Computed values

When Rh12Sr2P7 (P-3) is calculated with r2SCAN, the calculated band gap is 0.0 eV.